First-principles data

In3Ni8MgN2 (P2/m) was studied in revTPSS, where its net magnetization equals 0.00 μB per atom.
ScYLa2O6 (P2_1/c) was studied in r2SCAN meta-GGA, where its net magnetization equals 0.00 μB per atom.
Within r2SCAN meta-GGA, Zr4Ni2N (Fd-3m) is found to have a net magnetization of 0.00 μB per atom.
Within r2SCAN+rVV10, Zn2NbTiZr8Sb4 (I-42m) is found to have a net magnetization of 0.00 μB per atom.
Within r2SCAN meta-GGA, In2Hf2N (P6_3/mmc) is found to have a net magnetization of 0.00 μB per atom.
Within r2SCAN meta-GGA, Al2CaSiO6 (C2) is found to have a net magnetization of 0.00 μB per atom.
MoNbHfN3 (R3) was studied in r2SCAN meta-GGA, where its net magnetization equals 0.00 μB per atom.
MgS (magnesium monosulfide) (P6_3/mmc) was studied in HSE06 hybrid DFT, where its net magnetization equals 0.00 μB per atom.
BaZn3Al2 (Pnma) was studied in r2SCAN meta-GGA, where its net magnetization equals 0.00 μB per atom.
Mn2LiSi2Te6 (P-31c) was studied in r2SCAN meta-GGA, where its net magnetization equals 0.82 μB per atom.
Bi7As9O24 (P1) was studied in r2SCANh, where its net magnetization equals 0.00 μB per atom.
Within r2SCAN meta-GGA, Pt6Nb4Ti5B18 (P-6m2) is found to have a net magnetization of 0.00 μB per atom.